Simulation summary

With MS0, we obtain for a neutral Ag-on-La antisite in La2AgBi (space group P4/mmm) (32-atom cell) a density of states within about 0.4 eV of the Fermi level of 0.756 states/eV per atom.
With rVV10, we obtain for WTa2S5Se (space group Cm, monoclinic) an energy of formation of -1.0 eV/atom.
With DFT (r2SCAN), we obtain for a Na_Si center in Ba3SiO5 (tribarium silicate) (space group I4/mcm, tetragonal) (1 in 4) a lattice constant a of 7.235 Å, a lattice constant c of 11.84 Å, a mean distance from the doped site to its 4 nearest neighbours of 2.106 Å and a change in volume per atom of 3.212 %.
Calculations on a (010) surface slab of Zn6HfSc5 (about 14 Å thick ({110} on the underlying cubic axes), with Zr for the outermost Sc) with HSEsol yield a calculated band gap of 0.0 eV.
With PBEsol+D3, we obtain for the (10-10) surface of InAl2P2As (space group P63mc) (6.9 Å film) a calculated smallest direct gap of 1.137 eV.
Calculations on a (11-20)-oriented surface of Cu2BaSe2 (space group P-3m1, trigonal) (4.2 Å film) with PBEsol+D3 yield an ionization energy of 3.4 eV.
With DFT (r2SCAN), we obtain for an Ag_Ni center (site 1 of 2) in Al4Ni3Co (space group Pmmm, orthorhombic) (8.33% Ag) a lattice constant a of 2.892 Å, a lattice constant b of 4.059 Å, a lattice constant c of 8.132 Å, a mean distance from the doped site to its 8 nearest neighbours of 2.588 Å and a change in volume per atom of 2.860 %.
With DFT (r2SCAN), we obtain for Re substituting for Ti in ilmenite-type ZnTiO3 (space group R-3) (1 in 8) a net spin moment of the cell of 3 μB.
With DFT-PBEsol, we obtain for Au substituting for Zn (site 1 of 2) in Cd2Zn3Se5 (space group I-4m2) (1 in 9) (remark: doubtful: it relaxed to a cell whose proportions differ from the given one's by over 8%) a substitution energy of 2.2 eV.
Calculations on a neutral Va_Ir center (12-fold site) in Ir6HfSi4 (space group P-6m2, hexagonal) (33-atom cell) with DFT (r2SCAN) yield a density of states within about 0.4 eV of the Fermi level of 0.355 states/eV per atom.
With DFT (r2SCAN), we obtain for Ga3Y (space group Pm-3m, cubic) a lattice constant a of 4.245 Å, a density of 6.471 g/cm³, a mean distance to the nearest neighbour of 3.002 Å and a shortest distance between two atoms of 3.002 Å.
Calculations on KNbO3 (potassium niobate) (space group R-3, rhombohedral) with DFT-PBEsol yield an elastic constant C44 of 24.71 GPa, a Poisson's ratio (Hill average) of 0.308, a longitudinal speed of sound in a polycrystal of 5.566 km/s, a transverse speed of sound in a polycrystal of 2.933 km/s and an elastic Debye temperature of 395.7 K.
With hybrid DFT (HSE06), we obtain for a neutral Pb_i center in PbCs2F6 (space group P-3m1, trigonal) (27-atom cell, from the pure elements) (remark: doubtful: it includes the strain energy of another functional's geometry) a defect formation energy of -0.6 eV.
With DFT (r2SCAN), we obtain for the (10-10) surface of PdNiCu2 (space group R-3m) (6.7 Å film) (remark: doubtful) a surface energy of 1.8 J/m2.
With PET-OMat-S (machine-learned potential), we obtain for Sc substituting for Ti in Zr2TiGa2 (space group C2/m) (1 in 7) a substitution energy of 0.1 eV.
With r²SCAN+D3(BJ), we obtain for an In_Sn center (site 1 of 2) in SnGe4 (space group Cm, monoclinic) (1 in 6) a density of states within about 0.4 eV of the Fermi level of 0.133 states/eV per atom.